Calculated properties

PBEsol ΔSCF on r²SCAN+rVV10 geometries run on NH-terminated TiN(111) (1 ML of NH on the sites of the next N layer), surface N atom (bonded to 3 Ti, and to Ti of the adsorbate; 0.2 Å above the adsorbate-free surface's top heavy atom) beside the adsorbed product of the step N-Ti(C5H5)(NMe2)2* + NH3 → N-Ti(C5H5)(NH2)(NMe2)* + HNMe2 (earlier: TiCp(NMe2)3 binds at N-H and loses NMe2 as HNMe2), coverage 1.08 per nm² (remark: its lab check passed, but had no case like this; an idealized termination; the product may have lower forms) finished: N 1s binding energy (referenced to the Fermi level, calibrated to one measured line) = 396.38 eV, binding energy offset of the nitrogen 1s photoemission peak from the substrate's own peak = -1.05 eV
PBEsol on rescaled r²SCAN geometries run on tetragonal MoSi2 in #139, O_i migration (remark: not checked against measurements) finished: activation energy for migration in the (001) plane neglecting zero-point energy = 0.92 eV, ZPE-corrected (001) in-plane migration barrier (ZPE from r2SCAN) = 0.88 eV
RPBE//rev-vdW-DF2 run on loss of one N atom from adsorbed N2O to the Ru(0001) surface, leaving NO* and N*, at a CH3 precoverage of 5.9 per nm², 1.02 nm² cell finished: forward activation barrier from the adsorbed reactant = 0.33 eV, transition-state energy relative to the separately adsorbed products = 2.33 eV, transition-state level on the energy profile, with the gas-phase reactant as zero = 0.12 eV, change in transition-state energy from the clean surface, with both energies relative to the gas = 0.27 eV
r²SCAN run on amorphous In-Ga oxide (In:Ga = 1:2), O atom (bonded to 3 Ga; 2.47 Å from the defect) at interstitial H (charge +1; as a hydroxyl; nearest metals Ga at 2.4 Å, In at 2.6 Å, Ga at 3.1 Å, Ga at 3.2 Å and In at 3.2 Å) (remark: not checked against measurements; a learned potential made the glass; includes a lasting rearrangement of the glass; without the cell's charged background, about 0.2 eV higher per unit of positive charge; with the core hole its sign may differ) finished: initial-state O 1s core-level shift (CLS) from the mean O binding energy in the defect-free film = -0.46 eV, initial-state ΔBE(O 1s) vs. the same atom without the defect = -0.04 eV
PBEsol ΔSCF on r²SCAN+rVV10 geometries run on clean (10-10) surface of β-Si3N4, surface N atom (bonded to 4 Si; 1.9 Å below the adsorbate-free surface's top heavy atom) beside intact adsorbed BCl3, coverage 0.76 per nm² (remark: its lab check passed, but had no case like this; at best metastable, as a reacted form is lower; a bond of the surface opens) finished: binding energy Eb of the nitrogen 1s level with respect to the vacuum level of the surface without adsorbates (calibrated to one measured line) = 404.23 eV, binding energy offset of the nitrogen 1s photoemission peak from the substrate's own peak = 0.57 eV
r²SCAN ΔSCF on r²SCAN+rVV10 geometries run on Si(100)-(2×1) with two H atoms per dimer, one at each end, Cl atom (in Cl4HMo; bonded to Mo; 2.3 Å above the adsorbate-free surface's top heavy atom; one of 3 alike) of reacted MoOCl4 (split into Cl4Mo (on H) and O (on Si)), coverage 0.85 per nm² (remark: not checked against measurements; other products may be lower) finished: Cl 2p3/2 binding energy shift relative to Cl bonded to Mo in gas-phase MoOCl4 = -2.02 eV, Cl 2p3/2 CLS in the initial-state approximation, relative to Cl bonded to Mo in isolated MoOCl4 molecules = -0.68 eV, final-state term of ΔBE(Cl 2p3/2) vs. gas-phase MoOCl4 (reference Cl bonded to Mo) = -1.34 eV
rev-vdW-DF2 run on reaction HfH(cyclo[CCHCHCHCH])CpCl* → HfH(cyclo[CCHCHCHCH])(Cp)* + Cl* on Hf/N-terminated HfN(100) finished: TS Hf···Cl distance (bond cleavage) = 3.35 Å, magnitude of the imaginary frequency at the transition state in the rigid-slab approximation = 47 cm^-1, net Bader charge of the adsorbate at the transition state = -1.42 e, zero-point vibrational energy correction to the forward reaction barrier = -0.02 eV
RPBE//rev-vdW-DF2 run on surface reaction Si3H8(ad) → SiH3SiHSiH3(ad) + H(ad) on the Si termination of tetragonal WSi2(112) in the presence of preadsorbed Si (9.6 atoms per nm²), 1.24 nm² cell (remark: it binds differently on the clean surface) finished: change in transition-state energy from the clean surface, with both energies relative to the gas = 0.24 eV
RPBE-D3//r²SCAN+rVV10 run on SiHCl3 over chlorinated rutile TiO2(110) bearing Cl at 2.6 nm⁻² in terminal and 2.6 nm⁻² in bridging sites, coverage 0.87 per nm², intact (remark: not checked against measurements; depends on the slab's thickness) finished: adsorption energy, negative when adsorption is favourable = -0.53 eV
HSE06 on r²SCAN geometries run on added Mg atom in a-Nb2O5, charge +2, mean over cells (remark: not checked against measurements; a learned potential made the glass) finished: Em for migration 10 Å away from the lowest-energy site = 1.50 eV
G0W0@ωB97X-D3(BJ)//ωB97X-D3(BJ) run on gaseous ZrMe, name: methylzirconium (remark: not checked against measurements; a ground state's spin is unsure) finished: binding energy of occupied level 7, counted from the highest, with levels of like energy grouped = 36.7 eV, binding energy of occupied level 8, counted from the highest, with levels of like energy grouped = 37.6 eV
r²SCAN+rVV10 run on free-standing ZrO2 slab (parent phase: polar orthorhombic Pca21, orientation: (100), cation layers: 6), polar axis c, 1×2 cell, bare, doped with 2 Ga for Zr and 1 O vacancy per 51 Å² cell, dopants in the second cation layer (remark: this method missed its lab check; includes the doped film's leaving its phase; the doped film is only metastable with the dopants in the middle) finished: Ga dopant segregation energy referenced to the mid-film position, negative for favorable segregation = -0.608 eV per Ga
rev-vdW-DF2 run on zincblende ZnS(110) surface with one H2S adsorbed per surface Zn atom and 1/3 of the molecules dissociated to SH + H, band of the scissor of SH2 bonded to Zn (the higher in wavenumber of 2 such; one mode per cell) at the reacting site after the step S-H* + SiMe3(NMe2) → S-SiMe3* + HNMe2, 1.2 nm² cell (remark: not checked against measurements; the product may have lower forms) finished: infrared intensity per cell for polarization perpendicular to the surface = 0.4 km/mol
DD-PBE0 on HSE06 geometries run on hafnon (HfSiO4), complex of hydrogen in an interstitial position and a silicon-on-hafnium antisite, charge 0, spin 1/2, about C1 symmetry, nucleus: H with 1 O at 0.98 Å, part of the defect, 2.31 Å from the atom with the most spin (remark: this charge is never the stable one) finished: isotropic component of the ¹H hyperfine tensor = -9.90 MHz, ¹H anisotropic hyperfine constant b (A∥ = a + 2b) = 12.7 MHz, Voronoi spin population of the atom = 0.099 electrons
r²SCAN+rVV10 run on GaF3 bulk in R-3c, etch reaction GaF3(s) + 3 iPrOH(g) → Ga(OiPr)3(g) + 3 HF(g) finished: net reaction energy per atom removed = 3.59 eV
r²SCAN-D4//ωB97X-D3(BJ) run on gas-phase abstraction Co(Me-amd)2 + CH3 → Co(CH3NC(CH3)NCH2)(Me-amd) + CH4, Me-amd: N,N'-dimethylacetamidinate (remark: the same calculation in ωB97M-V missed its lab check on activation energies) finished: ΔH‡(298 K) relative to separated reactants on the triplet surface = 13.8 kJ/mol